Relaxed structures from a DFT study of Ba on Al's site in Al4Sb3As (P-43m)

They can include metastable forms and reference structures, such as a clean host or a free molecule. Learned potentials proposed many of the starting structures, and made any amorphous part.

A periodic cell (Al23As6BaSb18, charge -1), relaxed in DD-RSH-CAM with forces of up to 0.17 eV/Å left:
48
Lattice="-6.0351 -6.0351 6.0351 -6.0351 6.0351 6.0351 -6.0351 0 -12.0703" pbc="T T T"
Sb -9.007 0.074 -9.087
Al -10.518 -1.377 -7.454
Al -7.433 1.603 -7.54
As -6.01 0.114 -6.09
Sb -8.893 -2.787 -5.984
As -12.047 0.011 -6.005
Sb -9.046 3.08 -6
Ba -10.806 -5.186 -5.14
Al -7.361 -1.3 -4.562
Al -10.588 1.47 -4.588
Al -13.439 -1.433 -4.465
Sb -3.095 0.031 -3.124
Sb -11.892 -2.974 -3.02
Sb -6.016 -2.992 -3.007
Sb -9.025 0.041 -2.998
Sb -12.01 3.063 -3.037
Sb -15.052 0.036 -2.903
Al -4.53 -1.473 -1.466
Al -10.608 -1.383 -1.408
Al -7.466 1.482 -1.439
Al -13.471 1.591 -1.376
Al -10.568 4.623 -1.411
As -6.016 -0.039 -0.056
Sb -8.99 -2.936 0.021
Sb -9.08 2.982 0.037
As -12.066 0.047 0.052
Al -4.544 1.379 1.331
Al -10.616 -4.517 1.365
Al -7.423 -1.427 1.501
Al -10.61 1.434 1.512
Al -7.509 4.552 1.466
Al -13.496 -1.394 1.555
Sb -6.037 2.859 2.884
Sb -12.017 -3.017 3.029
Sb -5.973 -2.988 3.093
Sb -9.024 -0.008 3.068
Sb -14.901 0.021 3.266
Al -4.629 4.417 4.431
Al -7.589 -4.577 4.484
Al -10.589 -1.455 4.632
Al -7.465 1.453 4.63
Al -13.393 1.497 4.722
As -6.788 5.304 5.296
Sb -8.987 -2.979 6.086
As -12.04 -0.046 6.127
Sb -9.159 2.889 6.081
Al -7.601 4.468 7.475
Al -10.65 1.366 7.591

A periodic cell (Al23As6BaSb18, net moment 1 μB), relaxed in DD-RSH-CAM with forces of up to 0.13 eV/Å left:
48
Lattice="-6.0351 -6.0351 6.0351 -6.0351 6.0351 6.0351 -6.0351 0 -12.0703" pbc="T T T"
Al -7.477 1.633 -7.554
Al -10.553 -1.39 -7.441
As -6.095 0.125 -6.075
As -12.053 0.042 -6.015
Sb -9.095 3.116 -6.021
Sb -9.059 -2.922 -5.923
Al -4.588 1.478 -4.664
Ba -10.618 -5.518 -4.644
Al -7.48 -1.352 -4.604
Al -10.611 1.493 -4.578
Al -13.455 -1.416 -4.515
Sb -3.075 0.057 -3.097
Sb -12.066 3.108 -3.063
Sb -11.934 -2.954 -3.032
Sb -6.036 -2.953 -3.039
Sb -9.042 0.068 -3.006
Sb -15.019 0.058 -2.936
Al -4.564 -1.422 -1.479
Al -7.482 1.508 -1.456
Al -10.631 -1.361 -1.44
Al -13.525 1.629 -1.381
Al -7.307 -4.436 -1.26
Al -10.695 4.602 -1.345
As -6.043 0.005 -0.058
Sb -9.052 -2.928 0.015
As -12.056 0.108 0.011
Sb -9.076 3.019 0.048
Al -1.612 -1.506 1.391
Al -13.407 -1.444 1.418
Al -4.569 1.41 1.355
Al -7.454 -1.404 1.467
Al -10.615 1.452 1.526
Al -7.495 4.605 1.473
Sb -6.04 2.919 2.903
Sb -11.995 -3.005 3.027
Sb -3.002 0.074 3.003
Sb -5.993 -2.941 3.05
Sb -9.022 0.019 3.058
Sb -14.553 -0.375 3.582
Al -4.635 4.519 4.414
Al -7.574 -4.492 4.485
Al -10.592 -1.406 4.634
Al -7.462 1.484 4.618
As -6.619 5.551 5.437
Sb -9.168 2.935 6.03
Sb -9.022 -2.96 6.078
As -12.004 0.009 6.157
Al -10.61 1.429 7.603

A periodic cell (Al23As6BaSb18, charge +1, net moment 2 μB), relaxed in HSE06 with forces of up to 0.23 eV/Å left:
48
Lattice="-6.0351 -6.0351 6.0351 -6.0351 6.0351 6.0351 -6.0351 0 -12.0703" pbc="T T T"
Al -7.455 1.595 -7.56
Al -10.582 -1.397 -7.455
As -6.048 0.131 -6.059
Sb -8.99 -2.873 -5.992
As -12.066 0.023 -6.014
Sb -9.082 3.079 -6.037
Al -7.444 -1.335 -4.591
Al -10.6 1.464 -4.599
Al -13.452 -1.446 -4.514
Sb -3.072 -0.011 -3.078
Sb -12.044 3.084 -3.091
Sb -11.935 -2.995 -3.045
Sb -6.043 -2.98 -3.047
Sb -9.048 0.044 -3.012
Sb -15.024 0.048 -2.945
Al -10.628 -1.403 -1.455
Al -4.606 -1.45 -1.467
Al -7.492 1.479 -1.46
Al -13.497 1.602 -1.408
Al -10.712 4.592 -1.361
Sb -9.027 -2.948 0.001
As -6.046 0.003 -0.046
As -12.049 0.08 -0.003
Sb -9.073 3.01 0.026
Ba -16.534 0.594 1.228
Al -10.582 -4.543 1.383
Al -13.39 -1.485 1.397
Al -1.63 -1.527 1.445
Al -4.569 1.41 1.355
Al -7.49 4.591 1.438
Al -7.457 -1.418 1.456
Al -10.616 1.445 1.506
Sb -6.076 2.905 2.903
Sb -11.995 -3.032 3.034
Sb -5.992 -2.962 3.034
Sb -9.035 -0.001 3.034
Sb -3.022 0.076 3.008
Sb -14.559 -0.427 3.564
Al -4.602 4.465 4.388
Al -7.611 -4.471 4.459
Al -10.595 -1.417 4.619
Al -7.479 1.439 4.606
Al -13.348 1.557 4.752
As -6.63 5.545 5.44
Sb -9.15 2.937 6.007
Sb -9.041 -2.964 6.076
As -11.992 0.006 6.144
Al -10.599 1.427 7.593

A periodic cell (Al23As6BaSb18, charge +1), relaxed in HSE06 with forces of up to 0.14 eV/Å left:
48
Lattice="-6.0351 -6.0351 6.0351 -6.0351 6.0351 6.0351 -6.0351 0 -12.0703" pbc="T T T"
Al -7.453 1.611 -7.561
Al -10.558 -1.406 -7.444
As -6.069 0.123 -6.057
As -12.051 0.021 -6.016
Sb -9.082 3.097 -6.031
Sb -9.034 -2.914 -5.95
Al -4.563 1.486 -4.651
Al -7.473 -1.358 -4.616
Al -10.601 1.472 -4.594
Al -13.434 -1.451 -4.514
Sb -11.908 -3.015 -3.07
Sb -6.049 -2.98 -3.054
Sb -3.09 -0.015 -3.095
Sb -12.058 3.091 -3.085
Sb -15.013 0.044 -2.957
Sb -9.047 0.043 -3.017
Al -10.633 -1.404 -1.466
Al -4.606 -1.449 -1.471
Al -7.487 1.473 -1.469
Al -13.518 1.618 -1.396
Al -10.711 4.602 -1.363
Sb -9.039 -2.945 0.004
As -6.043 0.002 -0.044
As -12.051 0.087 -0.013
Sb -9.055 3.025 0.007
Ba -16.583 0.477 1.303
Al -13.383 -1.472 1.409
Al -1.628 -1.514 1.417
Al -4.568 1.416 1.355
Al -7.453 -1.42 1.456
Al -10.617 1.456 1.492
Al -7.488 4.587 1.455
Sb -6.074 2.901 2.915
Sb -11.998 -3.026 3.041
Sb -5.987 -2.96 3.031
Sb -9.034 0.008 3.023
Sb -3.016 0.075 3.011
Sb -14.557 -0.384 3.569
Al -7.618 -4.47 4.438
Al -4.603 4.476 4.378
Al -10.588 -1.417 4.616
Al -7.472 1.431 4.611
Al -13.333 1.574 4.777
As -6.595 5.596 5.45
Sb -9.146 2.937 5.992
Sb -9.026 -2.966 6.071
As -11.986 -0.012 6.153
Al -10.595 1.426 7.584

A periodic cell (Al23As6BaSb18, charge +1, net moment 2 μB), relaxed in DD-RSH-CAM with forces of up to 0.13 eV/Å left:
48
Lattice="-6.0351 -6.0351 6.0351 -6.0351 6.0351 6.0351 -6.0351 0 -12.0703" pbc="T T T"
Sb -9.043 0.068 -9.056
Al -7.45 1.611 -7.565
Al -10.575 -1.404 -7.448
As -6.064 0.118 -6.07
As -12.056 0.026 -6.019
Sb -9.086 3.087 -6.039
Sb -9.047 -2.919 -5.945
Al -4.56 1.482 -4.662
Al -7.462 -1.351 -4.608
Al -10.604 1.472 -4.595
Al -13.448 -1.441 -4.529
Sb -6.042 -2.973 -3.054
Sb -3.068 -0.002 -3.083
Sb -12.055 3.088 -3.087
Sb -11.927 -2.975 -3.05
Sb -9.043 0.046 -3.02
Sb -15.008 0.053 -2.956
Al -10.622 -1.39 -1.453
Al -4.603 -1.444 -1.474
Al -7.486 1.483 -1.465
Al -13.509 1.605 -1.392
Al -10.701 4.583 -1.357
As -6.043 0.005 -0.051
Sb -9.036 -2.951 -0.003
As -12.043 0.089 -0.008
Sb -9.069 3.004 0.032
Ba -16.616 0.531 1.349
Al -13.387 -1.476 1.386
Al -1.631 -1.527 1.421
Al -7.457 -1.419 1.445
Al -4.563 1.4 1.361
Al -7.485 4.597 1.434
Al -10.615 1.441 1.511
Sb -6.068 2.911 2.898
Sb -11.989 -3.026 3.03
Sb -5.988 -2.953 3.024
Sb -9.027 -0.002 3.034
Sb -14.526 -0.447 3.581
Al -4.597 4.484 4.382
Al -7.602 -4.461 4.454
Al -10.591 -1.413 4.622
Al -7.468 1.442 4.601
Al -13.345 1.567 4.749
As -6.627 5.553 5.418
Sb -9.15 2.933 5.994
Sb -9.041 -2.968 6.077
As -11.988 0.013 6.143
Al -10.594 1.429 7.591

A periodic cell (Al23As6BaSb18, charge +1), relaxed in DD-RSH-CAM with forces of up to 0.14 eV/Å left:
48
Lattice="-6.0351 -6.0351 6.0351 -6.0351 6.0351 6.0351 -6.0351 0 -12.0703" pbc="T T T"
Sb -9.044 0.069 -9.056
Al -7.454 1.62 -7.564
Al -10.551 -1.417 -7.437
As -6.081 0.117 -6.065
As -12.045 0.021 -6.02
Sb -9.086 3.101 -6.03
Sb -9.067 -2.954 -5.923
Al -4.571 1.478 -4.657
Al -7.488 -1.371 -4.626
Al -10.606 1.476 -4.591
Al -13.432 -1.445 -4.52
Sb -11.907 -3.004 -3.069
Sb -6.049 -2.974 -3.058
Sb -3.087 -0.01 -3.1
Sb -12.065 3.097 -3.085
Sb -15.005 0.05 -2.964
Sb -9.044 0.046 -3.021
Al -10.634 -1.394 -1.465
Al -4.603 -1.444 -1.475
Al -7.48 1.474 -1.473
Al -13.527 1.623 -1.388
Al -10.708 4.596 -1.358
Sb -9.045 -2.947 0
As -6.04 0.004 -0.047
As -12.047 0.096 -0.015
Sb -9.048 3.021 0.009
Al -13.383 -1.465 1.399
Al -1.633 -1.515 1.401
Al -7.452 -1.421 1.448
Ba -16.624 0.447 1.368
Al -4.564 1.412 1.359
Al -10.616 1.457 1.496
Al -7.482 4.589 1.455
Sb -6.066 2.907 2.916
Sb -11.995 -3.02 3.039
Sb -5.984 -2.955 3.024
Sb -9.027 0.009 3.02
Sb -14.541 -0.402 3.579
Al -7.611 -4.464 4.436
Al -4.598 4.493 4.38
Al -10.582 -1.415 4.616
Al -7.462 1.433 4.607
Al -13.331 1.578 4.774
As -6.586 5.607 5.446
Sb -9.149 2.93 5.982
Sb -9.023 -2.967 6.072
As -11.984 -0.012 6.15
Al -10.595 1.427 7.581

A periodic cell (Al23As6BaSb18, atomic moments summing to 0.5 μB), relaxed in r2SCAN+rVV10 with forces of up to 0.11 eV/Å left:
48
Lattice="-6.0351 -6.0351 6.0351 -6.0351 6.0351 6.0351 -6.0351 0 -12.0703" pbc="T T T"
Al -10.465 -1.457 -7.472
Al -7.529 1.44 -7.401
As -11.99 0.001 -6.072
As -5.979 0.022 -6.086
Sb -9.06 3.044 -5.958
Sb -8.999 -2.978 -5.934
Al -4.602 1.492 -4.658
Ba -11.54 -4.588 -4.608
Al -7.415 -1.405 -4.623
Al -10.628 1.441 -4.556
Sb -3.091 -0.036 -3.158
Sb -6.041 -2.98 -2.992
Sb -8.999 0.023 -3.038
Sb -15.084 0.085 -2.989
Sb -12.047 3.031 -3.013
Sb -12.456 -2.435 -2.458
Al -4.557 -1.459 -1.468
Al -7.447 1.463 -1.459
Al -10.522 4.616 -1.496
Al -13.499 1.532 -1.376
Al -10.48 -1.248 -1.26
Sb -8.982 -3.011 0.011
As -6.004 -0.024 -0.05
Sb -9.047 2.994 -0.011
As -12.04 0.118 0.116
Al -4.547 1.391 1.353
Al -7.463 4.544 1.413
Al -13.499 -1.38 1.517
Al -7.432 -1.435 1.454
Al -10.59 1.52 1.534
Sb -2.936 0.01 2.929
Sb -5.989 2.916 2.902
Sb -12.026 -3.005 3.019
Sb -5.977 -2.986 3.038
Sb -9.011 0 3.019
Sb -15.061 0.097 3.013
Al -7.551 -4.647 4.391
Al -4.524 4.458 4.449
Al -10.554 -1.458 4.591
Al -13.477 1.414 4.591
Al -7.425 1.434 4.567
As -6.478 5.481 5.464
Sb -8.945 -3.052 6.027
As -12.049 -0.051 6.032
Sb -9.13 2.887 5.994
Al -7.555 4.405 7.404
Al -7.491 -1.315 7.455
Al -10.69 1.405 7.486
